Simulation summary

monoclinic AuO (C2/c, No. 15), (0 0 1) surface plane, 5.1 Å thick layer | HSE06 hybrid DFT | valence band maximum below the vacuum level: 6.50 eV
Ge2STe (P21/m), (110) surface, 16.4 Å film | SCAN+rVV10 | valence band maximum below the vacuum level: 4.97 eV
SiSbSe$_{3}$, neutral vacancy on the selenium sublattice in a sheet, 30 atoms per supercell | r2SCAN meta-GGA (remark: doubtful) | valence band maximum below the vacuum level: 5.37 eV
TiCl2 (R3m), sheet, 2 layers | HSE06+D3(BJ) | valence band maximum below the vacuum level: 4.51 eV
monoclinic PbSnSTe (P2$_{1}$/m, No. 11), (1 1 0) surface plane, 11.0 Å thick layer | HSE06 hybrid DFT | valence band maximum below the vacuum level: 4.70 eV
Sn2OFBr (Cmme), (110) surface, 10.3 Å film | r2SCAN meta-GGA | valence band maximum below the vacuum level: 5.51 eV
trigonal CdZn$_{3}$Se$_{2}$Te$_{2}$ (P3m1, No. 156), (11$\bar{2}$0) surface plane, 4.2 Å thick layer | DFT-LDA | valence band maximum below the vacuum level: 5.93 eV
InSiTe$_{3}$, freestanding sheet | r2SCAN meta-GGA | valence band maximum below the vacuum level: 5.51 eV